Relaxed structures from a DFT study of SiH4 adsorbed on Si-terminated tetragonal MoSi2(112) precovered with 6.5 I per nm²

They can include metastable forms and reference structures, such as a clean host or a free molecule. Learned potentials proposed many of the starting structures, and made any amorphous part.

A slab (H4I8Mo24Si61), relaxed in rev-vdW-DF2 with the first 48 atoms held:
97
Lattice="12.8556 0 0 -3.222 9.6417 0 0 0 27.5" pbc="T T F"
Si 3.178 3.18 6
Si 9.606 3.18 6
Si -0.039 6.394 6
Si 6.389 6.394 6
Si 3.172 9.608 6
Si 9.6 9.608 6
Si 5.609 2.397 6.673
Si 12.036 2.397 6.673
Si 2.392 5.611 6.673
Si 8.82 5.611 6.673
Si -0.825 8.825 6.673
Si 5.603 8.825 6.673
Mo 1.581 1.583 7.321
Mo 8.009 1.583 7.321
Mo 4.793 4.797 7.321
Mo 11.22 4.797 7.321
Mo 1.576 8.011 7.321
Mo 8.004 8.011 7.321
Si 3.982 0.769 7.968
Si 10.41 0.769 7.968
Si 0.765 3.983 7.968
Si 7.193 3.983 7.968
Si 3.977 7.197 7.968
Si 10.404 7.197 7.968
Si 3.196 3.199 8.641
Si 9.624 3.199 8.641
Si -0.02 6.413 8.641
Si 6.407 6.413 8.641
Si 3.191 9.627 8.641
Si 9.619 9.627 8.641
Mo 5.597 2.385 9.289
Mo 12.024 2.385 9.289
Mo 2.38 5.599 9.289
Mo 8.808 5.599 9.289
Mo -0.836 8.813 9.289
Mo 5.591 8.813 9.289
Si 1.57 1.571 9.937
Si 7.997 1.571 9.937
Si 4.781 4.785 9.937
Si 11.209 4.785 9.937
Si 1.564 7.999 9.937
Si 7.992 7.999 9.937
Si 4 0.787 10.609
Si 10.428 0.787 10.609
Si 0.784 4.001 10.609
Si 7.212 4.001 10.609
Si 3.995 7.215 10.609
Si 10.423 7.215 10.609
Mo 3.18 3.201 11.248
Mo 9.634 3.196 11.245
Mo 3.187 9.603 11.25
Mo -0.017 6.393 11.281
Mo 6.389 6.404 11.258
Mo 9.63 9.632 11.257
Si 5.581 2.396 11.896
Si 12.036 2.399 11.874
Si 8.839 5.606 11.856
Si 2.327 5.655 11.873
Si -0.806 8.836 11.88
Si 5.595 8.822 11.867
Si 1.619 1.621 12.61
Si 4.945 4.74 12.593
Si 8.027 1.568 12.73
Si 11.222 4.775 12.722
Si 8.009 7.995 12.732
Si 1.603 8.025 12.757
Mo 10.443 0.777 13.103
Mo 7.274 3.998 13.129
Mo 10.409 7.224 13.1
Mo 4.017 0.8 13.176
Mo 4.053 7.261 13.231
Mo 0.785 3.929 13.279
Si 9.647 3.126 13.836
Si 6.477 6.32 13.845
Si -0.145 6.63 13.829
Si 3.222 9.571 13.812
Si 9.629 9.561 13.825
Si 3.082 4.904 13.999
Si 6.033 2.204 14.492
Si 12.11 2.194 14.491
Si 2.924 2.635 14.54
Si 9.034 5.524 14.465
Si 5.998 8.691 14.457
Si -0.866 8.943 14.527
I 0.161 5.128 15.822
I 3.515 6.543 15.957
I 6.569 1.919 16.925
I 11.79 2.005 16.984
I 9.001 5.465 16.963
I -0.883 8.573 17.011
I 6.238 8.595 16.959
I 2.778 2.739 17.055
H 5.732 5.099 18.3
H 3.638 5.877 19.275
Si 4.964 5.254 19.566
H 4.748 3.92 20.195
H 5.716 6.134 20.506

A slab (H4I8Mo24Si61), relaxed in rev-vdW-DF2 with the first 48 atoms held:
97
Lattice="12.8556 0 0 -3.222 9.6417 0 0 0 27.5" pbc="T T F"
Si 3.178 3.18 6
Si 9.606 3.18 6
Si -0.039 6.394 6
Si 6.389 6.394 6
Si 3.172 9.608 6
Si 9.6 9.608 6
Si 5.609 2.397 6.673
Si 12.036 2.397 6.673
Si 2.392 5.611 6.673
Si 8.82 5.611 6.673
Si -0.825 8.825 6.673
Si 5.603 8.825 6.673
Mo 1.581 1.583 7.321
Mo 8.009 1.583 7.321
Mo 4.793 4.797 7.321
Mo 11.22 4.797 7.321
Mo 1.576 8.011 7.321
Mo 8.004 8.011 7.321
Si 3.982 0.769 7.968
Si 10.41 0.769 7.968
Si 0.765 3.983 7.968
Si 7.193 3.983 7.968
Si 3.977 7.197 7.968
Si 10.404 7.197 7.968
Si 3.196 3.199 8.641
Si 9.624 3.199 8.641
Si -0.02 6.413 8.641
Si 6.407 6.413 8.641
Si 3.191 9.627 8.641
Si 9.619 9.627 8.641
Mo 5.597 2.385 9.289
Mo 12.024 2.385 9.289
Mo 2.38 5.599 9.289
Mo 8.808 5.599 9.289
Mo -0.836 8.813 9.289
Mo 5.591 8.813 9.289
Si 1.57 1.571 9.937
Si 7.997 1.571 9.937
Si 4.781 4.785 9.937
Si 11.209 4.785 9.937
Si 1.564 7.999 9.937
Si 7.992 7.999 9.937
Si 4 0.787 10.609
Si 10.428 0.787 10.609
Si 0.784 4.001 10.609
Si 7.212 4.001 10.609
Si 3.995 7.215 10.609
Si 10.423 7.215 10.609
Mo 9.608 3.199 11.244
Mo 3.184 3.204 11.271
Mo -0.026 6.385 11.275
Mo 6.41 6.385 11.271
Mo 3.198 9.63 11.252
Mo 9.615 9.615 11.275
Si 11.992 2.411 11.847
Si 5.614 2.397 11.872
Si 2.403 5.611 11.86
Si 8.756 5.656 11.866
Si -0.828 8.825 11.871
Si 5.622 8.822 11.863
Si 8.035 1.609 12.598
Si -1.473 4.743 12.611
Si 1.614 1.571 12.727
Si 4.82 4.781 12.695
Si 1.606 8.005 12.722
Si 8.022 8.004 12.783
Mo 4.022 0.781 13.105
Mo 4.006 7.227 13.087
Mo 10.417 0.795 13.156
Mo -2.37 7.247 13.218
Mo 7.217 3.926 13.286
Mo 0.849 4.016 13.267
Si 0.063 6.382 13.841
Si 6.313 6.599 13.841
Si 3.216 9.543 13.827
Si 9.677 9.508 13.849
Si 3.278 3.124 13.86
Si 9.503 4.896 13.994
Si -0.581 2.074 14.255
Si 5.743 2.15 14.497
Si 9.329 2.626 14.521
Si 2.794 5.497 14.452
Si -0.421 8.706 14.462
Si 5.604 8.901 14.506
I 6.579 5.088 15.849
I 9.996 6.472 15.969
I 0.3 3.383 16.17
I 5.488 1.916 16.997
I 2.712 5.811 16.96
I 5.6 8.579 16.999
I -0.433 8.847 16.976
I 9.343 2.706 17.056
H 12.114 0.216 17.161
Si 12.239 0.082 18.641
H 9.273 8.295 18.989
H 0.523 0.92 19.118
H 10.985 0.539 19.304

A slab (H4I8Mo24Si61), relaxed in rev-vdW-DF2 with the first 48 atoms held:
97
Lattice="12.8556 0 0 -3.222 9.6417 0 0 0 27.5" pbc="T T F"
Si 3.178 3.18 6
Si 9.606 3.18 6
Si -0.039 6.394 6
Si 6.389 6.394 6
Si 3.172 9.608 6
Si 9.6 9.608 6
Si 5.609 2.397 6.673
Si 12.036 2.397 6.673
Si 2.392 5.611 6.673
Si 8.82 5.611 6.673
Si -0.825 8.825 6.673
Si 5.603 8.825 6.673
Mo 1.581 1.583 7.321
Mo 8.009 1.583 7.321
Mo 4.793 4.797 7.321
Mo 11.22 4.797 7.321
Mo 1.576 8.011 7.321
Mo 8.004 8.011 7.321
Si 3.982 0.769 7.968
Si 10.41 0.769 7.968
Si 0.765 3.983 7.968
Si 7.193 3.983 7.968
Si 3.977 7.197 7.968
Si 10.404 7.197 7.968
Si 3.196 3.199 8.641
Si 9.624 3.199 8.641
Si -0.02 6.413 8.641
Si 6.407 6.413 8.641
Si 3.191 9.627 8.641
Si 9.619 9.627 8.641
Mo 5.597 2.385 9.289
Mo 12.024 2.385 9.289
Mo 2.38 5.599 9.289
Mo 8.808 5.599 9.289
Mo -0.836 8.813 9.289
Mo 5.591 8.813 9.289
Si 1.57 1.571 9.937
Si 7.997 1.571 9.937
Si 4.781 4.785 9.937
Si 11.209 4.785 9.937
Si 1.564 7.999 9.937
Si 7.992 7.999 9.937
Si 4 0.787 10.609
Si 10.428 0.787 10.609
Si 0.784 4.001 10.609
Si 7.212 4.001 10.609
Si 3.995 7.215 10.609
Si 10.423 7.215 10.609
Mo 3.201 9.624 11.244
Mo 9.603 9.629 11.247
Mo 3.177 3.191 11.258
Mo 9.628 3.179 11.281
Mo -0.024 6.389 11.251
Mo 6.419 6.418 11.257
Si 5.628 2.392 11.856
Si 11.971 2.441 11.873
Si 2.383 5.608 11.867
Si 8.838 5.622 11.88
Si -0.852 8.824 11.897
Si 5.603 8.827 11.874
Si 1.734 1.526 12.593
Si 8.041 8.049 12.608
Si 8.011 1.561 12.722
Si 4.798 4.781 12.731
Si 1.594 7.996 12.73
Si -1.607 4.811 12.758
Mo 4.063 0.784 13.129
Mo 7.197 4.01 13.099
Mo 4.01 7.205 13.103
Mo 0.842 4.047 13.233
Mo -2.416 7.228 13.176
Mo 10.43 0.715 13.278
Si 3.266 3.106 13.845
Si 9.499 3.419 13.828
Si 6.417 6.348 13.826
Si 0.011 6.357 13.813
Si 3.214 9.554 13.835
Si -0.128 1.688 13.999
Si 5.824 2.311 14.464
Si 2.789 5.477 14.457
Si 8.774 5.731 14.527
Si -0.402 8.632 14.493
Si 5.674 8.625 14.491
Si 9.344 9.059 14.539
I 9.812 1.918 15.82
I 0.319 3.32 15.964
I 0.136 8.344 16.929
I 5.796 2.245 16.961
I 3.034 5.384 16.956
I 8.752 5.356 17.011
I 5.35 8.442 16.984
I 9.196 9.158 17.049
H 2.251 1.983 18.183
Si 2.438 1.668 19.625
H 3.829 1.187 19.86
H 1.47 0.612 20.038
H 2.198 2.897 20.437

A slab (H4I8Mo24Si61), relaxed in rev-vdW-DF2 with the first 48 atoms held:
97
Lattice="12.8556 0 0 -3.222 9.6417 0 0 0 27.5" pbc="T T F"
Si 3.178 3.18 6
Si 9.606 3.18 6
Si -0.039 6.394 6
Si 6.389 6.394 6
Si 3.172 9.608 6
Si 9.6 9.608 6
Si 5.609 2.397 6.673
Si 12.036 2.397 6.673
Si 2.392 5.611 6.673
Si 8.82 5.611 6.673
Si -0.825 8.825 6.673
Si 5.603 8.825 6.673
Mo 1.581 1.583 7.321
Mo 8.009 1.583 7.321
Mo 4.793 4.797 7.321
Mo 11.22 4.797 7.321
Mo 1.576 8.011 7.321
Mo 8.004 8.011 7.321
Si 3.982 0.769 7.968
Si 10.41 0.769 7.968
Si 0.765 3.983 7.968
Si 7.193 3.983 7.968
Si 3.977 7.197 7.968
Si 10.404 7.197 7.968
Si 3.196 3.199 8.641
Si 9.624 3.199 8.641
Si -0.02 6.413 8.641
Si 6.407 6.413 8.641
Si 3.191 9.627 8.641
Si 9.619 9.627 8.641
Mo 5.597 2.385 9.289
Mo 12.024 2.385 9.289
Mo 2.38 5.599 9.289
Mo 8.808 5.599 9.289
Mo -0.836 8.813 9.289
Mo 5.591 8.813 9.289
Si 1.57 1.571 9.937
Si 7.997 1.571 9.937
Si 4.781 4.785 9.937
Si 11.209 4.785 9.937
Si 1.564 7.999 9.937
Si 7.992 7.999 9.937
Si 4 0.787 10.609
Si 10.428 0.787 10.609
Si 0.784 4.001 10.609
Si 7.212 4.001 10.609
Si 3.995 7.215 10.609
Si 10.423 7.215 10.609
Mo 3.179 9.62 11.247
Mo 3.194 3.198 11.267
Mo 9.627 3.201 11.253
Mo -0.014 6.407 11.299
Mo 6.403 6.412 11.261
Mo 9.629 9.616 11.282
Si 5.621 2.41 11.853
Si 12.045 2.409 11.863
Si 8.829 5.618 11.863
Si 5.597 8.827 11.852
Si 2.372 5.584 11.989
Si -0.832 8.833 12.002
Si 4.849 4.777 12.599
Si 1.659 8.011 12.586
Si 1.633 1.598 12.699
Si 7.983 1.57 12.722
Si 11.208 4.801 12.717
Si 7.961 8.003 12.755
Mo 10.384 0.795 13.097
Mo 7.231 4.01 13.114
Mo 4.09 0.855 13.152
Mo 0.766 3.918 13.184
Mo 4.044 7.224 13.152
Mo 10.367 7.174 13.173
Si 12.67 0.181 13.767
Si 9.564 3.14 13.828
Si -0.163 6.655 13.845
Si 3.23 9.542 13.849
Si 3.203 3.152 13.869
Si 6.404 6.339 13.857
Si 5.965 2.255 14.447
Si 11.852 2.502 14.48
Si 8.899 5.518 14.479
Si 5.808 8.76 14.466
Si 3.519 5.39 14.744
Si 0.466 8.797 14.813
I 0.719 5.135 15.777
I -2.457 8.573 15.752
H 2.57 2.007 16.82
I 6.617 2.036 16.855
I 6.03 8.66 16.948
I 11.683 2.239 16.984
I 8.916 5.391 16.994
I 4.357 5.144 17.089
I 1.302 8.453 17.154
Si 2.441 1.986 18.311
H 1.67 0.772 18.714
H 1.717 3.206 18.768
H 3.794 1.946 18.933

A slab (H4I8Mo24Si61), relaxed in rev-vdW-DF2 with the first 48 atoms held:
97
Lattice="12.8556 0 0 -3.222 9.6417 0 0 0 27.5" pbc="T T F"
Si 3.178 3.18 6
Si 9.606 3.18 6
Si -0.039 6.394 6
Si 6.389 6.394 6
Si 3.172 9.608 6
Si 9.6 9.608 6
Si 5.609 2.397 6.673
Si 12.036 2.397 6.673
Si 2.392 5.611 6.673
Si 8.82 5.611 6.673
Si -0.825 8.825 6.673
Si 5.603 8.825 6.673
Mo 1.581 1.583 7.321
Mo 8.009 1.583 7.321
Mo 4.793 4.797 7.321
Mo 11.22 4.797 7.321
Mo 1.576 8.011 7.321
Mo 8.004 8.011 7.321
Si 3.982 0.769 7.968
Si 10.41 0.769 7.968
Si 0.765 3.983 7.968
Si 7.193 3.983 7.968
Si 3.977 7.197 7.968
Si 10.404 7.197 7.968
Si 3.196 3.199 8.641
Si 9.624 3.199 8.641
Si -0.02 6.413 8.641
Si 6.407 6.413 8.641
Si 3.191 9.627 8.641
Si 9.619 9.627 8.641
Mo 5.597 2.385 9.289
Mo 12.024 2.385 9.289
Mo 2.38 5.599 9.289
Mo 8.808 5.599 9.289
Mo -0.836 8.813 9.289
Mo 5.591 8.813 9.289
Si 1.57 1.571 9.937
Si 7.997 1.571 9.937
Si 4.781 4.785 9.937
Si 11.209 4.785 9.937
Si 1.564 7.999 9.937
Si 7.992 7.999 9.937
Si 4 0.787 10.609
Si 10.428 0.787 10.609
Si 0.784 4.001 10.609
Si 7.212 4.001 10.609
Si 3.995 7.215 10.609
Si 10.423 7.215 10.609
Mo 3.201 9.624 11.244
Mo 9.603 9.629 11.248
Mo 3.177 3.191 11.258
Mo 9.628 3.179 11.281
Mo -0.024 6.39 11.253
Mo 6.419 6.418 11.257
Si 5.628 2.392 11.856
Si 11.971 2.441 11.874
Si 2.383 5.607 11.867
Si 8.838 5.623 11.88
Si -0.853 8.824 11.897
Si 5.603 8.827 11.873
Si 1.735 1.526 12.592
Si 8.04 8.049 12.607
Si 8.011 1.562 12.72
Si 4.798 4.782 12.732
Si 1.594 7.996 12.73
Si -1.605 4.812 12.76
Mo 4.063 0.784 13.128
Mo 7.196 4.011 13.099
Mo 4.009 7.205 13.103
Mo 0.842 4.045 13.234
Mo 10.438 7.229 13.177
Mo 10.43 0.714 13.275
Si 3.267 3.108 13.845
Si 9.498 3.425 13.824
Si 0.012 6.358 13.818
Si 6.416 6.351 13.827
Si 3.214 9.556 13.835
Si -0.126 1.685 13.998
Si 5.819 2.316 14.465
Si 2.78 5.484 14.457
Si 8.771 5.733 14.528
Si -0.408 8.636 14.49
Si 5.67 8.629 14.489
Si 9.337 9.058 14.542
I 9.817 1.922 15.807
I 0.331 3.304 15.969
I 0.11 8.417 16.931
I 5.794 2.276 16.964
I 3.007 5.412 16.958
I 8.765 5.355 17.014
I 5.336 8.46 16.983
I 9.17 9.16 17.055
H 11.475 2.941 18.804
H 9.281 1.913 19.02
Si 10.384 2.593 19.76
H 9.864 3.838 20.392
H 10.916 1.677 20.807

A slab (I8Mo24Si60), relaxed in rev-vdW-DF2 with the first 48 atoms held:
92
Lattice="12.8556 0 0 -3.222 9.6417 0 0 0 27.5" pbc="T T F"
Si 3.178 3.18 6
Si 9.606 3.18 6
Si -0.039 6.394 6
Si 6.389 6.394 6
Si 3.172 9.608 6
Si 9.6 9.608 6
Si 5.609 2.397 6.673
Si 12.036 2.397 6.673
Si 2.392 5.611 6.673
Si 8.82 5.611 6.673
Si -0.825 8.825 6.673
Si 5.603 8.825 6.673
Mo 1.581 1.583 7.321
Mo 8.009 1.583 7.321
Mo 4.793 4.797 7.321
Mo 11.22 4.797 7.321
Mo 1.576 8.011 7.321
Mo 8.004 8.011 7.321
Si 3.982 0.769 7.968
Si 10.41 0.769 7.968
Si 0.765 3.983 7.968
Si 7.193 3.983 7.968
Si 3.977 7.197 7.968
Si 10.404 7.197 7.968
Si 3.196 3.199 8.641
Si 9.624 3.199 8.641
Si -0.02 6.413 8.641
Si 6.407 6.413 8.641
Si 3.191 9.627 8.641
Si 9.619 9.627 8.641
Mo 5.597 2.385 9.289
Mo 12.024 2.385 9.289
Mo 2.38 5.599 9.289
Mo 8.808 5.599 9.289
Mo -0.836 8.813 9.289
Mo 5.591 8.813 9.289
Si 1.57 1.571 9.937
Si 7.997 1.571 9.937
Si 4.781 4.785 9.937
Si 11.209 4.785 9.937
Si 1.564 7.999 9.937
Si 7.992 7.999 9.937
Si 4 0.787 10.609
Si 10.428 0.787 10.609
Si 0.784 4.001 10.609
Si 7.212 4.001 10.609
Si 3.995 7.215 10.609
Si 10.423 7.215 10.609
Mo 3.179 9.62 11.248
Mo 3.194 3.198 11.264
Mo 9.629 3.2 11.255
Mo -0.013 6.408 11.301
Mo 6.402 6.412 11.261
Mo 9.628 9.616 11.279
Si 5.622 2.411 11.854
Si 12.045 2.408 11.864
Si 8.829 5.617 11.861
Si 5.596 8.828 11.853
Si 2.373 5.585 11.988
Si -0.833 8.836 11.999
Si 4.851 4.773 12.6
Si 1.659 8.013 12.588
Si 1.629 1.599 12.7
Si 7.985 1.57 12.722
Si 11.211 4.802 12.713
Si 7.958 7.998 12.756
Mo 10.386 0.792 13.099
Mo 7.236 4.01 13.116
Mo 4.089 0.859 13.151
Mo 0.768 3.917 13.181
Mo 4.043 7.224 13.154
Mo 10.365 7.175 13.169
Si 12.671 0.17 13.762
Si 9.576 3.136 13.832
Si -0.168 6.681 13.845
Si 3.23 9.542 13.849
Si 3.203 3.153 13.864
Si 6.403 6.335 13.858
Si 5.974 2.253 14.449
Si 11.871 2.486 14.486
Si 8.911 5.509 14.475
Si 5.818 8.751 14.467
Si 3.523 5.383 14.735
Si 0.46 8.815 14.82
I -2.467 8.56 15.749
I 0.681 5.156 15.761
I 6.621 2.024 16.86
I 6.029 8.617 16.949
I 11.799 2.199 16.998
I 8.947 5.361 16.989
I 4.265 5.063 17.104
I 1.255 8.478 17.17
